{"compound": "ScSr3P3", "space_group": "Pnma", "system": "300 K", "method": "r2SCAN+rVV10", "lattice thermal conductivity [W/(m K)]": 2.2, "isotopically pure lattice thermal conductivity [W/(m K)]": 2.2, "lattice thermal conductivity in 100 nm grains [W/(m K)]": 1.7, "lattice thermal diffusivity [mm²/s]": 1.6, "isochoric heat capacity [MJ/(m³ K)]": 1.40, "heat capacity weighted anharmonic linewidth percent of frequency": 1.6}